When monoclinic Bi3NaSe5 (space group C2/m) is calculated with r2SCAN+rVV10, the mass density is 6.85 g/cm3, the formation energy with respect to competing phases is 15 meV atom⁻¹ and the energy of cohesion is 3.09 eV per atom.
When orthorhombic Al2LaO6Y (space group Pbcm) is calculated with r²SCAN, the mass density is 5.93 g/cm3, the formation energy with respect to competing phases is 24 meV atom⁻¹ and the energy of cohesion is 6.83 eV per atom.
When orthorhombic IrRhSb (space group Pnma) is calculated with r²SCAN, the mass density is 14.29 g/cm3, the energy of cohesion is 5.13 eV per atom and the DOS at EF is 0.557 per eV per atom.
When orthorhombic H3La2N3 (space group Fddd) is calculated with r²SCAN, the mass density is 4.59 g/cm3, the formation energy with respect to competing phases is 5 meV atom⁻¹ and the energy of cohesion is 4.64 eV per atom.
We ran r2SCAN+rVV10 on monoclinic MgSe5Sn4 (space group C2/m) and found that its mass density is 5.74 g/cm3 and its energy of cohesion is 3.53 eV per atom.
When cubic Co3Ge (space group Pm-3m) is calculated with r²SCAN, the mass density is 8.92 g/cm3 and the DOS at EF is 0.69 per eV per atom.
We ran r2SCAN+rVV10 on orthorhombic Al16In16MoSb31 (space group Cmm2) and found that its mass density is 5.08 g/cm3, its formation energy with respect to competing phases is 86 meV atom⁻¹, its energy of cohesion is 3.18 eV per atom and its DOS at EF is 0.00 per eV per atom.
We ran r²SCAN on hexagonal ILu4Ni3PSi2 (space group P-6m2) and found that its mass density is 8.64 g/cm3, its formation energy with respect to competing phases is 67 meV atom⁻¹, its energy of cohesion is 5.12 eV per atom and its DOS at EF is 0.47 per eV per atom.
We ran r2SCAN+U on rhombohedral Al2MgO6Ti (space group R3) and found that its mass density is 3.98 g/cm3.
When rhombohedral Gd4Hf3O12 (space group R3) is calculated with r²SCAN, the mass density is 8.93 g/cm3, the formation energy with respect to competing phases is 58 meV atom⁻¹ and the energy of cohesion is 7.38 eV per atom.
We ran optB86b-vdW on orthorhombic GaS2 (space group Pmm2) and found that its mass density is 2.95 g/cm3.
When monoclinic As2CsMnNaO6 (space group P2_1) is calculated with r2SCAN+U, the mass density is 3.74 g/cm3.
We ran r2SCAN+rVV10 on hexagonal KSc12Te15 (space group P-62m) and found that its mass density is 4.98 g/cm3, its formation energy with respect to competing phases is 41 meV atom⁻¹, its energy of cohesion is 4.58 eV per atom and its DOS at EF is 0.31 per eV per atom.
When tetragonal C2LiNaY2 (space group I4/mmm) is calculated with r²SCAN, the mass density is 3.14 g/cm3, the formation energy with respect to competing phases is 332 meV atom⁻¹ and the energy of cohesion is 4.33 eV per atom.